1. CrTi2S6 [C2/m], (40-1) surface, ending in S over Ti: r2SCAN+rVV10 work function 6.5 eV
2. Ba3 Ga1 O1(010) surface [Pnma], terminated by Ba over O: r2SCAN+rVV10 work function 2.4 eV
3. Ga2 La2 Ni1 Pd3(10-11) surface [P3m1], terminated by La over Pd and Pd: DFT-r2SCAN work function 2.8 eV
4. Cu1 Ga1 Hf1(10-12) surface [P6_3/mmc], terminated by CuGa over 2 Hf: DFT-r2SCAN work function 4.1 eV
5. Ba5 Cr5 O14(10-10) surface [P-3m1], terminated by Ba2CrO2 over O: DFT-r2SCAN work function 3.0 eV
6. In2 Ir2 Pd1 Sn1 Y3(010) surface [Amm2], terminated by In over Ir: DFT-r2SCAN work function 4.1 eV
7. Ir1 Sb2 Sc6(11-20) surface [P-62m], terminated by 2 Sc over IrSb2: DFT-r2SCAN work function 3.3 eV
8. O1 Sc3 Zn3(111) surface [Fd-3m], terminated by 3 Sc over ZnO3: DFT-r2SCAN work function 3.2 eV
9. SmMgPd [P-62m], (11-20) surface, ending in Mg over 2 Sm: DFT-r2SCAN work function 3.0 eV
10. BiPtTeO6 [P-31c], (10-13) surface, ending in O over TeO2: DFT-r2SCAN work function 4.8 eV
11. La4 Pt1 S1 Te2(10-1) surface [P2/m], terminated by La over PtTe: r2SCAN+rVV10 work function 3.3 eV
12. Fe1 Lu6 Sb2(0001) surface [P-62m], terminated by Lu3Sb2 over Lu3Fe: DFT-r2SCAN work function 3.3 eV